Calculations on Al3In2GaSe6 (Cm) with SCAN0 (remark: doubtful: it includes the strain energy of another functional's geometry) yield an excess enthalpy over a mechanical mixture of Cm In5GaSe6 and Cm Al5GaSe6 of -12.26 meV/atom.